Calculations on SrSiF6 (R-3, #148) with r2SCAN meta-GGA yield a hole self-trapping energy of 1.47 eV, a single-particle level of the hole polaron measured from the VBM of 4.18 eV and an activation energy for hole hopping of 0.15 eV.